## low-density a-InGaZnO₄ model with ρ = 5.24 g·cm⁻³, O atom (bonded to 1 In and 2 Ga; 3.83 Å from the defect) at interstitial H (charge +1; as a hydroxyl; nearest metals In at 2.6 Å, Zn at 2.6 Å, Ga at 2.7 Å, In at 2.8 Å and Zn at 2.8 Å)
LAK on r2SCAN geometries results
remark: such values missed their lab check; a learned potential made the glass
electric quadrupole coupling constant C_Q of the O-17 nucleus: 4.12 MHz